PBEsol gives TaNbMo2P4 (Amm2) a bulk modulus B_0 of 220 GPa.
EAM (force field) predicts that Pd2CoAu (P4/mmm) has a bulk modulus B_0 of 184 GPa.
PET-OMAD-S (machine-learned potential) gives palladium(II) sulfide (P4_2/mmc) a bulk modulus B_0 of 105 GPa.
PBEsol predicts that HfGe (Fm-3m) has a bulk modulus B_0 of 127 GPa.
SevenNet-l3i5 (machine-learned potential) predicts that Ba4Si2Se3S5 (P1) has a bulk modulus B_0 of 24 GPa.
PET-OMAD-S (machine-learned potential) gives V2PdSi2 (Immm) a bulk modulus B_0 of 180 GPa.
PET-OMat-S+D3(BJ) (machine-learned potential) gives BaMg2As2O8 (R-3) a bulk modulus B_0 of 68 GPa.
PBEsol gives Al3As2Sb (P3m1) a bulk modulus B_0 of 64 GPa.
PBEsol predicts that Y2SiGe3 (C222_1) has a bulk modulus B_0 of 80 GPa.
rVV10 gives Al2SnSi3O11 (P1) a bulk modulus B_0 of 55 GPa.
PBEsol gives Ni3GaSi2 (P6/mmm) a bulk modulus B_0 of 175 GPa.
PET-OMat-S (machine-learned potential) predicts that TiIrPt2 (P4/mmm) has a bulk modulus B_0 of 252 GPa.
PBEsol gives AgIr2Sn2 (P-3m1) a bulk modulus B_0 of 158 GPa.
r²SCAN gives potassium tantalum oxide (Pm-3m) (started as Pm-3m) a bulk modulus B_0 of 210 GPa. In experiments on KTaO3 (Pm-3m), the bulk modulus is 230 GPa.
PET-OMAD-S (machine-learned potential) predicts that AgZnVS4 (I-4) has a bulk modulus B_0 of 30 GPa.
HSE06 predicts that YTi2Fe3 (P4/mmm) has a bulk modulus B_0 of 160 GPa.
PBEsol predicts that CsNa4CuO2Se (P4/mmm) has a bulk modulus B_0 of 32 GPa.
PBEsol gives hcp indium metal a bulk modulus B_0 of 43 GPa. In experiments on In (I4/mmm), the bulk modulus is 39.6 GPa (isothermal).
MACE-MPA-0 (machine-learned potential) predicts that ScAl4N5 (I-4m2) has a bulk modulus B_0 of 180 GPa.
PET-OMat-S (machine-learned potential) predicts that Na2HgSiSeTe3 (Cm) has a bulk modulus B_0 of 18 GPa.
PBEsol predicts that BaRh3Sn2 (P6/mmm) has a bulk modulus B_0 of 118 GPa.
PET-OMat-S (machine-learned potential) gives La3Zn2Ge (Cmmm) a bulk modulus B_0 of 50 GPa.
PET-OMat-S (machine-learned potential) predicts that HfWGa4 (F-43m) has a bulk modulus B_0 of 119 GPa.
SevenNet-0 (machine-learned potential) gives Mn3PtC (P-4m2) (remark: doubtful) a bulk modulus B_0 of 79 GPa.